TmPtSi [Pnma] was studied in r2SCAN, where its mean net atomic charge of Tm from Bader analysis equals 1.71 e, its mean net atomic charge of Pt from Bader analysis equals -1.82 e and its mean net atomic charge of Si from Bader analysis equals 0.11 e.
Within r2SCAN, Sc₅HfIn₆ [Immm] is found to have a n(Sc 3d) per atom summed over filled states of 1.9, an occupied Sc 3d band centre relative to E_F of -1.48 eV, a n(Hf 5d) per atom summed over filled states of 3.1, an occupied Hf 5d band centre relative to E_F of -1.89 eV, a n(In 5s) per atom summed over filled states of 1.1 and an occupied In 5s band centre relative to E_F of -6.03 eV.
In experiments on CrCl3 (C2/m), the refractive index is 2 (at 589 nm, only one index listed). CrCl₃ [C2/m] was studied in r²SCAN+U+rVV10 shifted to the HSE06 gap, where its refractive index in the long-wavelength limit equals 1.99, its clamped-ion dielectric permittivity ε(∞) equals 3.95, its index of refraction at 589 nm equals 2.05, its long-wavelength birefringence equals 0.078, its double refraction for 589 nm light equals 0.092 and its reciprocal dispersive power equals 21.
Within r²SCAN+rVV10, NbSI [F-43m] is found to have a magnitude of e²qQ/h at the S site of 3.15 MHz, a max. NQR freq. (S) of 1.62 MHz, an electric field gradient V_zz at I of -16.8 ×10²¹ V/m², an asymmetry parameter η of the I EFG tensor of 0.05, a magnitude of e²qQ/h at the I site of 280 MHz and a max. NQR freq. (I) of 83.9 MHz.